Computed values

According to r2SCAN+rVV10, the reaction Si-CH3 + HF → Si-F + CH4 of one molecule with one Si-CH3 bond in OSG (SiCOH) with one methyl group per Si atom (modeled as Si22C22O33H66) (at one 1.85 Å bond picked for a low transition state, with the attacked Si bonded to 2 O and 2 C, and the leaving C to 3 H and 1 Si at angles of 111°, 111° and 113° to the bond, with the molecule beside it, before it reacts) (remark: the glass is a bond-switching model) has a Bader charge on Si at the site of attack of 3.04 e, a Bader charge of the leaving carbon of -0.73 e, a net atomic charge of the molecule's F from Bader analysis of -0.80 e and a Bader charge of the transferred hydrogen of 0.75 e.
According to a collision-limit estimate on ωB97M(2)//PBE0-D3(BJ), the gas-phase reaction Ca(tfac)2 → Ca(tfac) + tfac (tfac: trifluoroacetylacetonato) (remark: not checked against measurements) has an upper bound on log10(k∞/s⁻¹) at 200 °C of -37.5, an upper bound on log10(k∞/s⁻¹) at 300 °C of -27.3 and an upper bound on log10(k∞/s⁻¹) at 400 °C of -20.2.
At the ωB97M-V//ωB97X-D3(BJ) level, the gas-phase dissociative ionization e⁻ + TeCl(OEt) → TeCl⁺ + OEt + 2 e⁻ (remark: not checked against measurements; a structure keeps a stray imaginary mode) shows a thermochemical threshold at 0 K of 11.03 eV.
According to HSE06 on r2SCAN+rVV10 geometries, monoclinic Hf0.5Zr0.5O2, space group P21/c, with Sc on 6.25% and Ta on 6.25% of cation sites (stress-free, one quasi-random Hf14Zr14Sc2Ta2O64 cell) (remark: not checked against measurements) has a total energy relative to the ferroelectric orthorhombic phase (Pca21) of -66.1 meV per formula unit.
According to r2SCAN + Landauer transport, the fcc Cu Σ9[1-10](221) STGB (remark: this method missed its lab check) has a specific resistance of 0.248 fΩ m², a mean reflection coefficient for electrons of 22.1 % and an area-normalised Landauer conductance, G/A of 0.8884 ×10¹⁵ S/m².
According to ωB97M-V//ωB97X-D3(BJ), gaseous Ge(SiH3) (name: (silyl)germanium) has a weight of Ge-centered 4p orbitals in the vertical-ionization hole orbital of 91 %, a weight of H-centered 1s orbitals in the vertical-ionization hole orbital of 5 % and an rms radius of the hole orbital for vertical ionization of 1.8 angstrom.
At the r2SCAN+rVV10 with its own Born charges and ε∞ level, perovskite SrTiO3 with 1 Hf for Ti in 4 formula units (stress-free, space group P1, pseudocubic axes a ≤ b ≤ c, single domain at 0 K and fixed strain) (remark: this method missed its lab check; a very soft mode makes the permittivity uncertain along one axis; functionals disagree over twofold along one direction; the cell is polar, so this may be a frozen ferroelectric's response; its symmetry isn't settled; omits the quantum motion that keeps real SrTiO3 non-polar) shows a static relative permittivity along the a axis of 272, a total (electronic + ionic) dielectric constant along b of 283 and a static permittivity εc of 45.2.
According to DFT-r2SCAN, polar orthorhombic (Pca21) HfO2 with Y on 6.25% of the cation sites and compensating vacancies on 1.56% of the O sites ((111) film at +2% biaxial strain, one quasi-random Hf30Y2O63 cell) (remark: not checked against measurements) has an average low-frequency dielectric constant at constant strain of 25.2, a through-thickness static dielectric constant at fixed strain of 23.2, a ⟨ε∞⟩ of 4.62, a clamped static relative permittivity along a (long axis) of 20.5, a b-axis static k value at fixed strain of 26.7 and a static dielectric constant along the polar c axis at fixed strain of 28.5.
At the DFT-r2SCAN level, an O atom (bonded to 2 In and 1 Ga; 3.81 Å from the defect) at an O vacancy holding two H (charge +2; as one H on metal and a hydroxyl; the missing O was bonded to 2 In, 1 Ga and 1 Zn; nearest metals Ga at 1.7 Å, Zn at 2.0 Å, In at 2.6 Å, In at 2.9 Å and Ga at 3.1 Å) in low-density amorphous InGaZnO4 (5.53 g/cm³) (remark: such values missed their lab check; a learned potential made the glass) shows a ¹⁷O quadrupolar coupling constant C_Q of 4.87 MHz and a quadrupole asymmetry parameter η of 0.54.
According to RPBE-D3//r2SCAN+rVV10, SiH3(NiPr2) adsorbed on AlN(0001), with NH2 on three in four of the top Al atoms and NH3 on the rest (coverage 1.00 per nm², intact) (remark: not checked against measurements; the slab has an unscreened polarization field) has a ΔE_ads (negative means binding) of -0.54 eV.
According to transition-state theory with Eckart tunneling on PW6B95-D3(BJ)//ωB97X-D3(BJ), the gas-phase protolysis Ga(C2H5)3 + HI → Ga(C2H5)2I + C2H6 (remark: the same calculation in ωB97M-V missed its lab check on rates) has a log10 of the high-pressure-limit rate constant (cm³ molecule⁻¹ s⁻¹) at 100 °C of -14.4, a log10 of the high-pressure-limit rate constant (cm³ molecule⁻¹ s⁻¹) at 200 °C of -14.2, a log10 of the high-pressure-limit rate constant (cm³ molecule⁻¹ s⁻¹) at 300 °C of -14.1 and a log10 of the high-pressure-limit rate constant (cm³ molecule⁻¹ s⁻¹) at 400 °C of -13.9.
At the DFT-r2SCAN level, cleavage through a sheet of interstitial H in the (111) plane of cubic Al [Fm-3m, #225] (4.84 H per nm² or 1 per 3 primitive cells of the plane, neutral cell, cut between atomic planes 2.30 Å apart, with H on the relaxed surface after cleaving) shows a H Bader charge of -0.96 e, a shortest hydrogen-aluminum distance of 1.909 angstrom and a height of hydrogen relative to the outermost substrate atom of 0.92 angstrom.
At the r2SCAN+rVV10 level, single Ti atom on suspended pristine single-layer 1H-MoS2, 2% biaxial tension applied (at the transition state for passing through) shows an atom-to-midplane distance of the sheet of 0.82 angstrom, a net Bader charge of Ti of 1.53 e, a Hirshfeld spin moment of Ti of 0.00 Bohr magnetons, a M_tot of 0 Bohr magnetons, a distance of closest approach between Ti and S atoms of 2.22 angstrom and a distance of closest approach between Ti and Mo atoms of 2.49 angstrom.
According to DFT-r2SCAN, an extra Rh atom in amorphous hydrogenated SiC (SiC:H) containing 42% H (charge -1, mean over cells' lowest sites) (remark: the glass is a bond-switching model) has a M_tot of 0 Bohr magnetons.
At the transition-state theory on r2SCAN+rVV10 level, the reaction O-H* + MoCp2H2 → O-MoH2(C5H5)* + CpH (MoCp2H2 = bis(cyclopentadienyl)dihydridomolybdenum) on methylated amorphous SiO2 (a model of SiOCH), with 2.8 Si-CH3 and 1.4 OH per nm² (1.45 nm² cell, gas at 10 Pa) (remark: not checked against measurements; one patch of a glass that a learned potential made; the slab may have a lower form) shows an Arrhenius desorption energy E_des of the gaseous product, T = 250 °C of 1.34 eV, a lg(A/s⁻¹), desorption of the gaseous product, T = 250 °C of 19.1 and a log10(k_des/s⁻¹) of the gaseous product at 250 °C of 6.2.
According to RPBE, interstitial H at the coincidence interface of C54 TiSi2(001) with Si-terminated 3C-SiC(111) (one solute atom per 0.59 nm², matched at 3:7 surface cells, rotated by 10.7°, SiC strained by 1.6% and 1%, with a the shortest axis and c the longest) (remark: the same calculation in r2SCAN missed its lab check; an idealized interface, with no sites tried inside the SiC; includes a transfer of charge that parted faces wouldn't have) has a solute-induced change in the work of separation per solute atom in the Rice-Wang model, solute on the SiC side after fracture (negative = embrittling) of -1.76 eV.
According to RPBE//rev-vdW-DF2, the reaction Ru(C2H5)* → Ru(C2H4)* + H* on Ru(10-15) (remark: this method puts whole depositions too far uphill) has a surface reaction energy ΔE, each adsorbate in its own cell of -0.37 eV.
At the PBEsol + Kubo-Greenwood level, the amorphous phase of CuAl (melt-quenched, atoms at rest) (remark: the same calculation in r2SCAN missed its lab check on glasses; a learned potential made the glass) shows a zero-temperature resistivity of 66.9 micro-ohm cm.
At the DFT-r2SCAN level, La on Hf's site in a stack of monoclinic HfO2(010) between TiN(001) electrodes with 3.7 more O per nm² (2.8 Å from the electrode's outer plane at interface 1, at a site bonded to 6 O, 9.4×10¹³ per cm²) (remark: one site in one model) shows an electron transfer to the electrode from the defect (QTAIM/Bader), number of electrons of -0.24, a nearest-neighbour distance of the La atom (La–O) of 2.25 angstrom and a QTAIM atomic charge of La of 2.15 e.
At the scalar-relativistic LDA level, an isolated pair of neutral Ge and Br atoms (lowest electronic state found, head-on collision, by centre-of-mass energy) (remark: not checked against measurements) shows a distance of closest approach at 1000 eV of 0.601 angstrom and a distance of closest approach at 3000 eV of 0.4182 angstrom.
At the DFT-PBEsol level, wurtzite GaN with Mg on 12.5% of the cation sites and compensating vacancies on 4.17% of the N sites (stress-free, one quasi-random Ga42Mg6N46 cell, uniform polarization reversal through the layered hexagonal structure) (remark: not checked against measurements) shows a barrier height for polarization switching of 341.3 meV per formula unit and a ΔE between final and initial polarization states, E_final − E_initial, with dopants kept on their original sites of 7.7 meV per formula unit.
At the ωB97M-V//ωB97X-D3(BJ) level, the electron-induced dipolar dissociation of gaseous P2H4 into H⁻ and PH2PH⁺ (parent molecule: diphosphane) (remark: not checked against measurements) shows a thermochemical threshold at 0 K of 10.48 eV.
According to r2SCAN+rVV10, wurtzite Al0.75Sc0.25N with P on 8.33% of the anion sites (stress-free, one quasi-random Al36Sc12P4N44 cell) (remark: this method missed its lab check) has an ε∞,⊥ of 5.30 and a high-frequency dielectric constant parallel to the c axis of 5.71.
At the scalar-relativistic r2SCAN level, an isolated pair of neutral Si and Pb atoms (lowest electronic state found, relative to the separate atoms) (remark: not checked against measurements) shows an interaction energy ΔE_int at 0.25 Å of 10677.4 eV, an interaction energy ΔE_int at 0.3 Å of 6864.3 eV, an interaction energy ΔE_int at 0.35 Å of 4641.0 eV, an interaction energy ΔE_int at 0.4 Å of 3244.9 eV, an interaction energy ΔE_int at 0.45 Å of 2317.0 eV and an interaction energy ΔE_int at 0.5 Å of 1688.4 eV.